Computed values

Task: estimate the HSE06 (partly with r2SCAN force constants) + T-matrix and Boltzmann transport result for the Sr_In defect in rhombohedral ZnInGaO4 (space group R3m, #160) (orientationally averaged, ordered configuration, 1×10²⁰ cm⁻³ defects in the -1 charge state, without scattering by free carriers) (remark: the same calculation in r2SCAN missed its lab check on dopants that give free carriers; the real, disordered material conducts heat much less well).
Answer: κL (300 K, defect mass perturbation only) 24.3 W/m-K